First-principles data

Crystal  Symmetry  System  Theory  Remark  Result
Cs2HfS3  P21/m  -2.25% uniaxial strain along [001], other dimensions held  GLLB-SC  doubtful  hole eff. mass (directional harmonic avg.) 0.960 mₑ
GeSiS4  I-4  +2.4% uniaxial strain along [110]  DFT (PBE)  -  theoretical band gap Eg 2.39 eV
fluorite-type CoSi2  Fm-3m  -1.6% biaxial strain in the (001) plane  DFT (r2SCAN)  -  wavenumber of the lowest-lying optical phonon at the Brillouin zone centre (negative if imaginary) 323.9 cm⁻¹
SnGe2S3  #123  -  SevenNet-0 (machine-learned potential)  -  E_f -0.22 eV atom⁻¹
TaNbV2O10  #6  -1% strain applied along the [010] axis  MACE-MPA-0 (machine-learned potential)  -  elastic strain energy 0.757 meV/atom; σ (uniaxial, tension positive) -1.780 GPa
orthorhombic tridymite (silicon(IV) oxide)  #20  +0.5% strain applied along the [100] axis  DFT (PBEsol)  doubtful  hole eff. mass (directional harmonic avg.) 2.322 mₑ
AuSn  #62  -  DFT (PBE)  -  density of states within about 0.2 eV of the Fermi energy 0.411 states/eV per atom
In3BN4  Cmc21  -  PBE+D3(BJ)  doubtful: the gap is so narrow that the bands may be inverted  me* 0.07 mₑ
Hf3ZrC4  Cmmm  -  DFT (PBEsol)  -  density of states within about 0.2 eV of the Fermi energy 0.144 states/eV per atom
zinc blende indium monophosphide  #216  under biaxial strain of -2% in the (001) plane  Vashishta (force field)  -  elastic strain energy 6.227 meV/atom; ⟨σ∥⟩ (tension positive) -1.997 GPa
Ti3AlSi  Pm-3m  -  WC  -  volume per atom 18.9 Å³ per atom
In3NSb2  #156  -  DFT (r2SCAN)  doubtful: it includes the strain energy of another functional's geometry  E_f 0.15 eV atom⁻¹